Calculated properties

CoRuSi in Pnma by r2SCAN meta-GGA => bulk modulus B 232 GPa